First-principles data

Within PBEsol (partly with r²SCAN force constants) + T-matrix and Boltzmann transport, a Si interstitial defect in corundum-type Ga₂O₃ (1E20 defects/cc, defect charge +4, free-carrier scattering off) (remark: the same calculation in r2SCAN missed its lab check on dopants that give free carriers; the defect's scattering is probably a little low) is found to have a lattice thermal conductivity at 300 K (perpendicular to c) of 10.8 W/(m K) and a lattice thermal conductivity at 300 K (along c) of 11.5 W/(m K).
Within HSE06 (partly with r²SCAN force constants) + T-matrix and Boltzmann transport, Co replacing Zn in ZnInGaO₄ (space group R3m) (ordered cell, q = +1, 4 unpaired spins, no phonon-electron scattering, n_def = 1e20 cm⁻³, isotropic average) (remark: the same calculation in r2SCAN missed its lab check on dopants that give free carriers; the defect's scattering is probably a little low; leaves out scattering by the defect's spin or reorientation; the change in the bonds probably reaches beyond the atoms calculated; the real, disordered material conducts heat much less well) is found to have a lattice thermal conductivity at 300 K (with only the defect's force-constant change) of 22.3 W/(m K).
Within HSE06 (partly with r²SCAN force constants) + T-matrix and Boltzmann transport, a Fe interstitial defect in zinc-blende ZnSe (space group F-43m) (q = +1, 2S = 3, no scattering by free electrons or holes) (remark: the same calculation in r2SCAN missed its lab check on dopants that give free carriers; the defect's scattering is probably a little low; leaves out scattering by the defect's spin or reorientation) is found to have a lattice thermal conductivity at 300 K (1e17 defects/cm³) of 17.5 W/(m K), a lattice thermal conductivity at 300 K (1e18 defects/cm³) of 17.5 W/(m K), a lattice thermal conductivity at 300 K (1e19 defects/cm³) of 16.9 W/(m K), a lattice thermal conductivity at 300 K (1e20 defects/cm³) of 13.7 W/(m K) and a lattice thermal conductivity at 300 K (1e21 defects/cm³) of 7.12 W/(m K).
In replacing Zn in zinc-blende ZnTe (1E20 defects/cc, defect charge +1, free-carrier scattering off) was studied in HSE06 (partly with r²SCAN force constants) + T-matrix and Boltzmann transport (remark: the same calculation in r2SCAN missed its lab check on dopants that give free carriers; the change in the bonds probably reaches beyond the atoms calculated), where its lattice thermal conductivity at 300 K (with only the defect's mass change) equals 16.5 W/(m K).
Within HSE06 (partly with r²SCAN force constants) + T-matrix and Boltzmann transport, a Ni interstitial defect in monoclinic ZrO₂ (space group P2₁/c) (q = +2, defect density 1×10²⁰ cm⁻³, without phonon-carrier scattering, orientational average) (remark: the same calculation in r2SCAN missed its lab check on dopants that give free carriers; the defect's scattering is probably a little low; the host's anharmonic force constants fit less well than usual) is found to have a lattice thermal conductivity at 300 K (with only the defect's force-constant change, as if it had no mass) of 9.53 W/(m K).
Within PBEsol (partly with r²SCAN force constants) + T-matrix and Boltzmann transport, Pt replacing Zn in zincite (ZnO) (charge -1, 1 unpaired electron, Pt relaxed off-site, free carriers not scattering phonons, 1e20 cm⁻³ defects, average over directions) (remark: the same calculation in r2SCAN missed its lab check on dopants that give free carriers; the defect's scattering is probably a little low; leaves out scattering by the defect's spin or reorientation) is found to have a lattice thermal conductivity at 300 K (free paths limited by boundaries to 20 nm) of 7.68 W/(m K), a lattice thermal conductivity at 300 K (free paths limited by boundaries to 100 nm) of 11.8 W/(m K) and a lattice thermal conductivity at 300 K (free paths limited by boundaries to 1000 nm) of 15.1 W/(m K).
Interstitial Fe in α-Al2O3 (space group R-3c) (charge +3, 1 unpaired electron, no free-carrier scattering, 1e20 defects/cm³) was studied in HSE06 (partly with r²SCAN force constants) + T-matrix and Boltzmann transport (remark: the same calculation in r2SCAN missed its lab check on dopants that give free carriers; the defect's scattering is probably a little low; leaves out scattering by the defect's spin or reorientation), where its lattice thermal conductivity at 300 K (perpendicular to c) equals 26.6 W/(m K) and its lattice thermal conductivity at 300 K (along c) equals 27.7 W/(m K).
B replacing In in bixbyite In₂O₃ (space group Ia-3) (In site with C2 symmetry, +2 charge state, B off-center, free-carrier scattering neglected) was studied in HSE06 (partly with r²SCAN force constants) + T-matrix and Boltzmann transport (remark: the same calculation in r2SCAN missed its lab check on dopants that give free carriers; the defect's scattering is probably a little low; rough, as it's largely extrapolated to long waves), where its lattice thermal conductivity at 300 K (1e21 defects/cm³) equals 4.92 W/(m K).
Within r²SCAN + T-matrix and Boltzmann transport, a Pt interstitial defect in 3C-SiC (space group F-43m) (1E20 defects/cc, defect charge +2, free-carrier scattering off) (remark: this method missed its lab check on dopants that give free carriers; the defect's scattering is probably a little low; may not be converged in the phonon mesh) is found to have a lattice thermal conductivity at 300 K (with only the defect's force-constant change, as if it had no mass) of 246 W/(m K).
Within HSE06 (partly with r²SCAN force constants) + T-matrix and Boltzmann transport, Ni on Al's site in wurtzite AlN (space group P63mc) (charge -2, 1 unpaired electron, no free-carrier scattering, 1e20 defects/cm³, averaged over directions) (remark: the same calculation in r2SCAN missed its lab check on dopants that give free carriers; the defect's scattering is probably a little low; leaves out scattering by the defect's spin or reorientation; rough, as an atom is too loosely held to be harmonic) is found to have a lattice thermal conductivity at 300 K (with only the defect's force-constant change) of 139 W/(m K).
A P interstitial defect in MgO (space group Fm-3m) (1E20 defects/cc, defect charge -1, free-carrier scattering off) was studied in HSE06 (partly with r²SCAN force constants) + T-matrix and Boltzmann transport (remark: the same calculation in r2SCAN missed its lab check on dopants that give free carriers; the defect's scattering is probably a little low), where its lattice thermal conductivity at 300 K (with only the defect's force-constant change, as if it had no mass) equals 31.4 W/(m K).
Interstitial Pt in β-Si3N4 (space group P63/m) (neutral, 1e20 defects/cm³, averaged over directions) was studied in HSE06 (partly with r²SCAN force constants) + T-matrix and Boltzmann transport (remark: the same calculation in r2SCAN missed its lab check; may not be converged in the phonon mesh; the change in the bonds probably reaches beyond the atoms calculated; this method makes the pure crystal's conductivity far too high), where its lattice thermal conductivity at 300 K (with only the defect's force-constant change, as if it had no mass) equals 137 W/(m K).
Interstitial Al in zinc-blende InAs (space group F-43m) (charge +3, no free-carrier scattering) was studied in HSE06 (partly with r²SCAN force constants) + T-matrix and Boltzmann transport (remark: the same calculation in r2SCAN missed its lab check on dopants that give free carriers; the defect's scattering is probably a little low), where its lattice thermal conductivity at 300 K (1e17 defects/cm³) equals 27.2 W/(m K), its lattice thermal conductivity at 300 K (1e18 defects/cm³) equals 26.8 W/(m K), its lattice thermal conductivity at 300 K (1e19 defects/cm³) equals 23.6 W/(m K), its lattice thermal conductivity at 300 K (1e20 defects/cm³) equals 14.9 W/(m K) and its lattice thermal conductivity at 300 K (1e21 defects/cm³) equals 7.31 W/(m K).
Within PBEsol (partly with r²SCAN force constants) + T-matrix and Boltzmann transport, an As interstitial defect in wurtzite GaN (q = +3, defect density 1×10²⁰ cm⁻³, without phonon-carrier scattering, orientational average) (remark: the same calculation in r2SCAN missed its lab check on dopants that give free carriers; the defect's scattering is probably a little low; rough, as an atom is too loosely held to be harmonic) is found to have a lattice thermal conductivity at 300 K (with only the defect's force-constant change, as if it had no mass) of 59.9 W/(m K).
Substitutional K in diamond cubic Si (neutral charge state, spin S = 1/2, off-site relaxation of potassium, concentration 1x10^20 cm^-3) was studied in r²SCAN + T-matrix and Boltzmann transport (remark: this method missed its lab check; leaves out scattering by the defect's spin or reorientation; rough, as an atom is too loosely held to be harmonic), where its lattice thermal conductivity at 300 K (with only the defect's mass change) equals 154 W/(m K) and its lattice thermal conductivity at 300 K (with only the defect's force-constant change) equals 54.0 W/(m K).
Within HSE06 (partly with r²SCAN force constants) + T-matrix and Boltzmann transport, Fe on Sn's site in rutile SnO2 (space group P42/mnm) (charge -1, 5 unpaired electrons, no free-carrier scattering, 1e20 defects/cm³, averaged over directions) (remark: the same calculation in r2SCAN missed its lab check on dopants that give free carriers; leaves out scattering by the defect's spin or reorientation) is found to have a lattice thermal conductivity at 300 K (with only the defect's mass change) of 43.4 W/(m K).